Computed values

formula & symmetry & system & functional & remark & result \\
\hline
BaSr2Ti3O9 & P-3m1 & +1% biaxial strain in the (11-20) plane & DFT (PBEsol) & - & strain energy 2.785 meV atom⁻¹; mean in-plane stress σ∥ (positive = tensile) 3.644 GPa \\
ordered Ba₁.₅Sr₀.₅ZrO₄ & Amm2 & -1.5% uniaxial deformation along [001] & rigid-ion Morse (force field) & - & strain energy 2.201 meV atom⁻¹; σ (uniaxial, tension positive) -2.858 GPa \\
Ni2GeSi & P21/m & +1% biaxial strain in the (001) plane & DFT (PBEsol) & doubtful & strain energy 2.135 meV atom⁻¹ \\
Al₃LuO₆ & R3 & -1.6% uniaxial deformation along [1-100] & PET-MAD-S 1.6+D3(BJ) (machine-learned potential) & - & strain energy 2.393 meV atom⁻¹; σ (uniaxial, tension positive) -5.159 GPa \\
ordered W₀.₇₅Mo₀.₂₅TiSi₂ & Pm & (010)-plane biaxial strain: +0.8% & SevenNet-l3i5 (machine-learned potential) & - & strain energy 1.398 meV atom⁻¹; mean in-plane stress σ∥ (positive = tensile) 1.877 GPa \\
In₆As₃SbP₂ & P31m & -2% uniaxial deformation along [0001] & PET-OMAD-S+D3(BJ) (machine-learned potential) & - & strain energy 3.160 meV atom⁻¹; σ (uniaxial, tension positive) -1.847 GPa \\
RbAgO & I4/mmm & -0.5% biaxial strain in the (100) plane & DFT (r2SCAN) & - & strain energy 0.274 meV atom⁻¹; mean in-plane stress σ∥ (positive = tensile) -0.268 GPa \\
HfTi3O8 & Pm & +1% biaxial strain in the (001) plane & PET-OMAD-S (machine-learned potential) & - & strain energy 0.589 meV atom⁻¹; mean in-plane stress σ∥ (positive = tensile) 0.523 GPa \\